cubic AuBi<sub>2</sub>(111) surface (space group Fm-3m), 4.1 Å slab by PBEsol → work function Φ 4.11 eV
orthorhombic ZrWMo<sub>2</sub>Si<sub>4</sub> (space group Pmm2), Ag incorporated on the W sublattice, substitution level 1/4 by r2SCAN+SOC → electronic DOS in a window of about ±0.4 eV centered on the Fermi energy 0.458 states/eV per atom
trigonal Mg<sub>3</sub>ZnCd<sub>2</sub>Te<sub>6</sub> (space group P31m) by PBEsol → formation energy per atom -0.60 eV/atom
rhombohedral ScAlO<sub>3</sub>(11-20) surface (space group R3c), 10.1 Å slab by LDA → ionization energy 6.97 eV
monoclinic HfTiS<sub>4</sub> (space group P2/m), 2D slab, 1-layer by PBEsol → ionization energy 6.09 eV
ZrTiSi2, (100) film, about 7 Å thick (on the ordered crystal's own axes), with Ta for the outermost Ti by HSE06 (remark: doubtful: this k-mesh is coarse for a metal) → work function Φ 3.81 eV
FeTeS (space group Pmn21) by PBE (remark: doubtful) → electron band mass 1.43 m₀
Y2Pt2BiSb (space group R3m), (11-20) surface, 4.7 Å film by PBE → electron affinity (EA) 3.38 eV
delta′-LiAl<sub>3</sub> by PBEsol → average volume per atom 16.0 A^3/atom
rhombohedral BeGeAs<sub>2</sub>(11-20) surface (space group R3m), 5.7 Å slab by LDA → work function Φ 5.50 eV
Cs2HI (space group P4/mbm) by PET-MAD-S 1.6+D3(BJ) (machine-learned potential) → elastic stiffness constant C<sub>44</sub> 7.12 GPa, highest zone-center phonon frequency of the computed cell 607.1 1/cm
NiSi, (001) thin film, thickness ≈ 11 Å, Ti substituted for the outermost Ni by PBEsol → work function Φ 3.99 eV
orthorhombic Pb<sub>3</sub>GeSSeTe<sub>2</sub> (space group Pmm2) by PBE (remark: doubtful: the cell and its end members may not have kept one structure) → enthalpy of mixing ΔH<sub>mix</sub> from the Pmm2 end members Pb<sub>4</sub>SSeTe<sub>2</sub> and Ge<sub>4</sub>SSeTe<sub>2</sub> 6.478 meV atom⁻¹
monoclinic Bi<sub>3</sub>SbSe<sub>2</sub>STe<sub>3</sub> (space group Cm) by PBE+D3(BJ) → ρ 7.296 g cm⁻³, mean nearest-neighbour (NN) spacing 2.894 Å, lattice parameter along the a axis 19.70 Å, lattice parameter b 4.210 Å, lattice constant c 7.299 Å, β (conventional cell) 96.47 degrees
MnFePdNi (space group Pmm2) by PBEsol → computed bandgap 0.00 eV
hexagonal SrAlSi (space group P-6m2), Sb incorporated on the Si sublattice, substitution level 1/8 by PBEsol → electronic DOS in a window of about ±0.4 eV centered on the Fermi energy 0.417 states/eV per atom
orthorhombic HfZrTi<sub>6</sub>Si<sub>8</sub> (space group Cmmm) by PBEsol → electronic DOS in a window of about ±0.4 eV centered on the Fermi energy 0.566 states/eV per atom
WAsBr (space group P63mc), sheet, 1 layer by PBE0@PBE (remark: doubtful) → ionization energy 6.51 eV
hexagonal GaS (space group P6<sub>3</sub>mc), 2D slab, layer count 2 by PBE+D3(BJ) → electron band mass 0.49 m₀
tetragonal Li<sub>2</sub>Cu<sub>2</sub>SeTe (space group P4mm), neutral Te antisite on the Se site, relative to the pure elements, supercell of 24 atoms by PBEsol → E<sub>f</sub> 0.47 eV
monoclinic In<sub>3</sub>GaSe<sub>3</sub>S (space group Pm), 2D slab, layer count 2 by PET-OMat-S+D3(BJ) (machine-learned potential) → cleavage energy 0.32 J/m^2
tetragonal Ni<sub>4</sub>AgCuSnSb (space group I-4m2) by BLYP → electronic DOS in a window of about ±0.4 eV centered on the Fermi energy 0.522 states/eV per atom
orthorhombic MgFeF<sub>4</sub> (space group Cmmm) by PBEsol → arithmetic mean of the Voigt and Reuss shear moduli 34.10 GPa, VRH Young's modulus 92.14 GPa, maximum local spin moment 3.406 μB
AuPt (space group P4/mmm), (110) surface, 7.9 Å film by AM05 → electronic DOS in a window of about ±0.2 eV centered on the Fermi energy 1.516 states/eV per atom